- NaCrF<sub>6</sub>(001) (Fm-3m), 8.1-Å-thick slab: PBEsol+SOC density of states within about 0.2 eV of the Fermi level 0.947 states/eV per atom, largest spin moment on one atom 0.955 μB, largest orbital moment on one atom, in size 0.102 μB
- CsNa<sub>2</sub>Bi (R-3m), neutral Cs vacancy (VCs), 32-atom supercell, referenced to the pure elements: PBEsol formation energy 1.4 eV
- PdCuBr<sub>6</sub> (C2/m), two-dimensional crystal, 2-layer slab: rVV10 density of states within about 0.2 eV of the Fermi level 0.271 states/eV per atom, spin polarisation near the Fermi level -2.85 %, largest spin moment on one atom 0.397 μB
- NbPd<sub>9</sub>Al<sub>2</sub> (P4/mmm), neutral Pd vacancy (VPd) (site 2 of 4), 48-atom supercell, referenced to the pure elements: r2SCAN formation energy 1.6 eV
- Y<sub>2</sub>AuCuSi<sub>2</sub> (P-6m2): PET-MAD-S 1.6 (machine-learned potential) shear modulus (Hill average) 51.42 GPa, Young's modulus (Hill average) 130.5 GPa, elastic constant C11 192.9 GPa, elastic constant C12 71.92 GPa, elastic constant C13 65.08 GPa, elastic constant C33 103.0 GPa
- Zr3TiV6Ir2 (R3m): PET-MAD-S 1.6 (machine-learned potential) formation energy -0.4 eV/atom
- Ni<sub>2</sub>PtF<sub>8</sub>, (001) thin film, film thickness ~8 Å, plane indexed on the ordered lattice: HISS (remark: not the ground state) net magnetic moment 0.4 μB/atom
- cubic Laves phase NbCr<sub>2</sub>, Nb-site Pt (PtNb), 1 of 8 replaced: TPSS density of states within about 0.4 eV of the Fermi level 1.064 states/eV per atom
- MnFeAl<sub>2</sub> (Cmcm): PBEsol longitudinal speed of sound in a polycrystal 6.806 km/s, transverse speed of sound in a polycrystal 3.533 km/s, elastic Debye temperature 514.0 K
- V<sub>5</sub>W<sub>2</sub>Cr (I4/mmm), Cr-site Ni (Ni<sub>Cr</sub>), 1 of 4 replaced: r2SCAN lattice constant a 4.265 Å, lattice constant c 11.95 Å, mean distance from the doped site to its 8 nearest neighbours 2.605 Å, change in volume per atom -0.110 %
- SrNi<sub>4</sub>P<sub>2</sub>(100) (Cmmm), 9.7-Å-thick slab: r2SCAN calculated band gap 0.0 eV
- Co<sub>5</sub>Te<sub>6</sub>(10-11) (R-3), 10.8-Å-thick slab: MACE-MPA-0 (machine-learned potential) surface energy 0.5 J/m2